{"formula": "Ru", "sg": "P63/mmc", "case": "solute Au on the (0001) surface, unreconstructed, with the B step (close-packed, with a triangular microfacet), on the vicinal (01-19) surface with terraces 10.5 Å wide on average, between A and B steps in turn, one Au per 8.1 Å of step, with Au in place of a step-edge Ru atom", "xc": "GGA-PBEsol", "remark": "converged only to about 0.04 eV", "WF shift vs. the pristine surface [eV]": 0.06}
{"formula": "F2 adsorption on Ge(100)-2×1 with a single Cl on each atom of every dimer", "case": "coverage 0.78 per nm², intact", "xc": "RPBE-D3//r2SCAN+rVV10", "remark": "not checked against measurements; at best metastable, as a reacted form is lower in r2SCAN+rVV10", "electronic adsorption energy ΔE_ads, exothermic negative [eV]": -0.06}
{"formula": "MgAl2O4 in the amorphous state", "case": "reaction Al-O + H2O → Al-OH + H-O of one molecule with one Al-O bond, at one 1.84 Å bond picked for a low transition state, with the attacked Al bonded to 5 O, and the leaving O to 2 Al and 1 Mg at angles of 94° and 141° to the bond", "xc": "r2SCAN on r2SCAN+rVV10 geometries", "remark": "not checked against measurements; a learned potential made the glass; other bonds change too; the search is unsure in glasses with a metal", "pre-reactive complex energy relative to the separated reactants (free molecule and empty glass) [eV]": -0.44}
{"formula": "low-density non-crystalline InGaZnO4 (mass density 5.24 g/cm³)", "case": "Zn atom (bonded to 4 O at 1.89 to 2.11 Å), defect-free, quenched sample 6", "xc": "HSE06 on r2SCAN geometries", "remark": "such values missed their lab check; a learned potential made the glass; the sign means little, as η is near 1", "⁶⁷Zn quadrupolar coupling constant C_Q [MHz]": -28.1}